Simulation summary

* AlNaRb₂Sb₂ (space group Ibam): r2SCAN+rVV10 average Rb Bader charge 0.73 e, average Na Bader charge 0.79 e, average Al Bader charge 1.60 e, average Sb Bader charge -1.92 e
* Co₂TiMg (space group Fm3̄m): DFT-r2SCAN average Mg Bader charge 1.56 e, average Ti Bader charge 1.24 e, average Co Bader charge -1.40 e
* Na4CmO4 (space group C2/m): DFT-r2SCAN average Na Bader charge 0.85 e, mean net atomic charge of curium from Bader analysis 2.17 e, average O Bader charge -1.39 e
* ordered Sr₀.₅Ca₀.₅Cu (space group R3m): r2SCAN+rVV10 average Sr Bader charge 1.07 e, average Ca Bader charge 0.84 e, average Cu Bader charge -0.95 e
* SrBa₃Sb₂O₉ (space group P3̄m1): DFT-r2SCAN average Ba Bader charge 1.60 e, average Sr Bader charge 1.58 e, average Sb Bader charge 3.00 e, average O Bader charge -1.38 e
* scheelite-type RuRbO₄: DFT-r2SCAN average Rb Bader charge 0.91 e, average Ru Bader charge 2.29 e, average O Bader charge -0.80 e
* Cu₂Pd₂LaCa (space group P3̄m1): DFT-r2SCAN average Ca Bader charge 1.41 e, average La Bader charge 1.57 e, average Pd Bader charge -1.08 e, average Cu Bader charge -0.41 e
* Ru₁₀Er₁₀C₁₉ (space group Cm): DFT-r2SCAN average Er Bader charge 1.77 e, average Ru Bader charge -0.03 e, average C Bader charge -0.91 e
* VHf₃Se₈ (space group R3̄m): r2SCAN+rVV10 average Hf Bader charge 2.06 e, average V Bader charge 1.46 e, average Se Bader charge -0.95 e
* BaAg2Bi2 (space group P4/nmm): r2SCAN+rVV10 average Ba Bader charge 1.31 e, average Ag Bader charge -0.27 e, average Bi Bader charge -0.39 e
* La3Pd2Au9 (space group Immm): DFT-r2SCAN average La Bader charge 1.74 e, average Pd Bader charge -0.22 e, average Au Bader charge -0.53 e
* Pt₂Pd₅Fe (space group Pbam): DFT-r2SCAN average Fe Bader charge 0.95 e, average Pd Bader charge -0.03 e, average Pt Bader charge -0.40 e
* WNaF₆ (space group C2/m): r2SCAN+U average Na Bader charge 0.92 e, average W Bader charge 3.21 e, average F Bader charge -0.69 e
* Y2TiPd3Ga4 (space group P-4m2): DFT-r2SCAN average Y Bader charge 1.75 e, average Ti Bader charge 1.23 e, average Pd Bader charge -1.24 e, average Ga Bader charge -0.25 e
* Al₂InAg₂ (space group P4/mbm): DFT-r2SCAN average Ag Bader charge -0.75 e, average In Bader charge 0.19 e, average Al Bader charge 0.66 e
* SrCu2P4 (space group I4/mmm): DFT-r2SCAN average Sr Bader charge 1.51 e, average Cu Bader charge 0.18 e, average P Bader charge -0.47 e
* Ce₂TlK₃S₆ (space group C2/m): r2SCAN+rVV10 average K Bader charge 0.81 e, average Tl Bader charge 0.56 e, average Ce Bader charge 1.96 e, average S Bader charge -1.15 e
* Zr3Mn2Au (space group P4/mmm): DFT-r2SCAN average Zr Bader charge 1.01 e, average Mn Bader charge -0.80 e, average Au Bader charge -1.42 e
* ZrRb₂I₄Br₂ (space group I4/mmm): r2SCAN+rVV10 average Rb Bader charge 0.87 e, average Zr Bader charge 2.13 e, average I Bader charge -0.63 e, average Br Bader charge -0.66 e
* Pb₂BaAs₂ (space group R3̄m): r2SCAN+rVV10 average Ba Bader charge 1.29 e, average Pb Bader charge 0.47 e, average As Bader charge -1.11 e
* IrRuSb₆ (space group C2/m): r2SCAN+rVV10 average Ru Bader charge -0.50 e, average Ir Bader charge -0.89 e, average Sb Bader charge 0.23 e
* Ga₂CuRh₄Cr (space group P4/mmm): DFT-r2SCAN average Cr Bader charge 1.02 e, average Rh Bader charge -0.60 e, average Cu Bader charge 0.20 e, average Ga Bader charge 0.58 e
* C₂₆H₂₂N₂O₁₀S₂ (space group P1̄): r2SCAN+rVV10 average C Bader charge 0.18 e, average H Bader charge 0.21 e, average O Bader charge -1.34 e, average N Bader charge -1.38 e, average S Bader charge 3.40 e
* Na₃LaMn₃O₁₅As₃ (space group P6₃/m): r2SCAN+U average Na Bader charge 0.90 e, average La Bader charge 2.29 e, average Mn Bader charge 1.86 e, average As Bader charge 2.81 e, average O Bader charge -1.27 e
* Y₄SbS₂ (space group Cmcm): DFT-r2SCAN average Y Bader charge 1.44 e, average Sb Bader charge -2.06 e, average S Bader charge -1.84 e
* AgNa₄At₅ (space group R3̄m): r2SCAN+rVV10 average Na Bader charge 0.86 e, average Ag Bader charge 0.34 e, average At Bader charge -0.75 e
* CdCu₂Gd₂ (space group P4/mbm): DFT-r2SCAN average Gd Bader charge 1.41 e, average Cu Bader charge -1.06 e, average Cd Bader charge -0.70 e
* CaY3Te4 (space group Cmmm): r2SCAN+rVV10 average Ca Bader charge 1.39 e, average Y Bader charge 1.65 e, average Te Bader charge -1.59 e
* Y5IrAu2 (space group Pbam): DFT-r2SCAN average Y Bader charge 1.55 e, average Ir Bader charge -3.02 e, average Au Bader charge -2.36 e
* PdZr₄Si (space group P4/mcc): DFT-r2SCAN average Zr Bader charge 0.82 e, average Pd Bader charge -1.56 e, average Si Bader charge -1.73 e
* Cr₂ScMnSe₆ (space group R3): DFT-r2SCAN average Mn Bader charge 1.21 e, average Sc Bader charge 1.77 e, average Cr Bader charge 1.26 e, average Se Bader charge -0.92 e
* Al₂NiMg (space group Pnma): DFT-r2SCAN average Mg Bader charge 1.58 e, average Ni Bader charge -3.62 e, average Al Bader charge 1.02 e